[SCAN] MgCdZn4Se6 (P3m1, trigonal): CBM effective mass = 0.12 mₑ